Computed values

Al14Mg3O24 [Cm], Mg monovacancy (VMg), site 2a at 0.51 0 0.76 by r2SCAN with HSE06 band edges -> unpaired-spin count for q = +2 2, unpaired-spin count for q = -1 1, unpaired-spin count for q = -2 0.00
BiO4V [Pbcn], substitutional N impurity at the O site (N_O), site 8d at 0.15 0.31 0.04 by r2SCAN with HSE06 band edges -> unpaired-spin count for q = +3 0.00, unpaired-spin count for q = +2 1, unpaired-spin count for q = +1 0.00, unpaired-spin count for q = -1 0.00
TiSnO3 [P21/m], Al on Ti's site by r2SCAN+rVV10 with HSE06 band edges -> unpaired-spin count for q = +1 0.00, unpaired-spin count for q = 0 1, unpaired-spin count for q = -1 0.00
anatase O2Ti, W interstitial (W_i) by r2SCAN with HSE06 band edges (remark: further charges may be stable) -> unpaired-spin count for q = +6 0.00, unpaired-spin count for q = +5 1, unpaired-spin count for q = +4 0.00, unpaired-spin count for q = +2 0.00
AlO6SbSn [P-31c], substitutional Ga impurity at the Sn site (GaSn) by r2SCAN with HSE06 band edges (remark: further charges may be stable) -> unpaired-spin count for q = 0 1, unpaired-spin count for q = -1 0.00
AuClO3Se [P-1], Cl-on-O antisite (ClO), site 2i at 0.34 0.65 0.05 by r2SCAN+rVV10 with HSE06 band edges (remark: further charges may be stable) -> unpaired-spin count for q = +1 0.00, unpaired-spin count for q = 0 1
antiperovskite IK3O, K monovacancy (VK) by r2SCAN+rVV10 with HSE06 band edges (remark: further charges may be stable) -> unpaired-spin count for q = 0 1, unpaired-spin count for q = -1 0.00
Mg3Se2Te [Cc], substitutional Li impurity at the Mg site (LiMg), site 4a at 0.03 0.24 0.5 by r2SCAN+rVV10 with HSE06 band edges (remark: further charges may be stable) -> unpaired-spin count for q = 0 1, unpaired-spin count for q = -1 0.00
w-AlN, substitutional B impurity at the N site (BN) by r2SCAN with HSE06 band edges -> unpaired-spin count for q = -2 0.00
Ruddlesden–Popper O7Sr3Ti2, substitutional vanadium impurity at the Ti site by r2SCAN with HSE06 band edges -> unpaired-spin count for q = +1 0.00, unpaired-spin count for q = 0 1, unpaired-spin count for q = -1 2
La2O6RhY [P21/c], substitutional N impurity at the O site (NO), site 4e at 0.37 0.21 0.06 by r2SCAN with HSE06 band edges -> unpaired-spin count for q = +1 2, unpaired-spin count for q = 0 1, unpaired-spin count for q = -1 0.00
MgZnTe2 [I-42d], Te on Zn's site by r2SCAN+rVV10 with HSE06 band edges -> unpaired-spin count for q = +2 0.00, unpaired-spin count for q = +1 1, unpaired-spin count for q = 0 0.00, unpaired-spin count for q = -1 1, unpaired-spin count for q = -2 0.00
Cu6SnWS8 [F-43m], Sb on Sn's site by r2SCAN with HSE06 band edges -> unpaired-spin count for q = +1 0.00, unpaired-spin count for q = 0 1, unpaired-spin count for q = -1 0.00
BeCd4S5 [I-4], Cd self-interstitial (Cd_i) by r2SCAN with HSE06 band edges -> unpaired-spin count for q = +2 0.00, unpaired-spin count for q = +1 1, unpaired-spin count for q = 0 0.00
brannerite-type O6V2Zn [C2/m], Zn-on-vanadium antisite (Zn_V) by r2SCAN with HSE06 band edges (remark: further charges may be stable) -> unpaired-spin count for q = +1 0.00, unpaired-spin count for q = 0 1, unpaired-spin count for q = -3 0.00
CuS7SnTb3 [P63], H interstitial (H_i) by r2SCAN with HSE06 band edges -> unpaired-spin count for q = +1 0.00, unpaired-spin count for q = 0 1, unpaired-spin count for q = -1 0.00